Ba3CaO9Rh2 [P-3m1, trigonal], point defect Al_Rh, substituted fraction x = 1/4 / PBEsol / substitution energy -3.79 eV
B2BaIr2 [I4/mmm, tetragonal], point defect Cl_B, substituted fraction x = 1/10 / r²SCAN / substitution energy -0.23 eV
La4Mg3Sc [P4/mmm, tetragonal] / PBEsol / c33 46.14 GPa / c44 34.81 GPa / isotropic Poisson ratio (VRH) 0.270 / longitudinal wave speed cL in a polycrystal 3.699 km s⁻¹ / speed of sound (shear waves, polycrystal) 2.077 km s⁻¹ / ΘD (elastic) 222.1 K
Ir5Ti6W [Cmmm, orthorhombic], (010) surface, t_film = 19.3 Å / r2SCAN+D3(BJ)-ATM+SOC / average DOS within approximately ±0.2 eV of the Fermi level 0.569 states/eV per atom